Computed values

compound & space group & system & method & remark & surface formation energy [J m⁻²] \\
\hline
Ag2CdSiS3Se & Cm & (010) surface plane, 3.9 Å thick & MS0 & doubtful: it includes the strain energy of another functional's geometry & 0.36 \\